Calculated properties

When Y_{Zr}-Cl_{O} in m-zirconium dioxide (q = -1, S = 1/2, 3-fold coordinated O site with a mean Zr–O distance of 2.09 Å, approximate C1 symmetry) is calculated with r2SCAN on HSE06 geometries, the net unpaired spin on all chlorine atoms combined is 0.01 electrons, the net unpaired spin on all oxygen atoms combined is 0.28 electrons, the net unpaired spin on all yttrium atoms combined is 0.00 electrons and the net unpaired spin on all zirconium atoms combined is 0.70 electrons.